Calculated properties

When HfZrSi2 (P21/m) is calculated with optB88-vdW (remark: doubtful: it includes the strain energy of another functional's geometry), the formation energy from the elements is -0.80 eV per atom.
We ran HSE06 on a neutral Nb monovacancy (V_Nb) (5-fold site) in a sheet of Nb₂O₅ (niobium pentoxide) (28-atom supercell) (remark: doubtful) and found that its calculated width of the largest electronic gap close to EF is 2.164 eV.
In the lab, Nb3B2 (P4/mbm) shows a = 6.185, c = 3.281 Å (U3Si2 type) and a density of 8 g/cm³ (X-ray). When Nb3B2 (P4/mbm) is calculated with r2SCAN, the unit-cell parameter a is 6.208 Å, the unit-cell parameter c is 3.292 Å, the crystallographic density Dx is 7.863 g cm⁻³, the avg. NN distance rNN is 2.229 Å and the average B nearest-neighbor distance is 1.850 Å.
When the (010) surface of GeSi3 (Imm2) (19.2 Å film, hydrogen-capped) is calculated with HSE06@PBE, the E_vac − E_VBM is 4.66 eV.